Computed values

## a-InGaZnO$_4$, O atom (bonded to 2 In and 1 Zn at 1.89 to 2.19 Å), undefected host, quenched structure no. 6
DFT (r2SCAN) results
remark: such values missed their lab check; a learned potential made the glass
C_Q(¹⁷O): 5.69 MHz
quadrupolar asymmetry parameter η$_Q$: 0.35